Compound & System & Theory & Remark & Binding energy of 2 H relative to free atoms (positive = bound), in charge state +1 before and after [eV] \\
\hline
O vacancy decorated with 2 H atoms near the amorphous HfO$_{2}$/amorphous SiO$_{2}$ interface & distance from interface 1 into the amorphous HfO$_{2}$: 2.0 Å & DFT-r2SCAN & one site in one model; a nearby site is lower; a lower state of another sort isn't counted; not checked against measurements & 4.26 \\